Calculated properties

| Formula | Method | Magnitude of the CO adsorption energy [kJ mol⁻¹] | Magnitude of the N$_2$ adsorption energy [kJ mol⁻¹] | Magnitude of the CO$_2$ adsorption energy [kJ mol⁻¹] | Pore limiting diameter [Å] |
|---|---|---|---|---|---|
| Cu-[Al]-OFF zeolite with 4 Ge | The DFT code (rVV10) | 139 | 70.0 | 45.6 | 5.8 |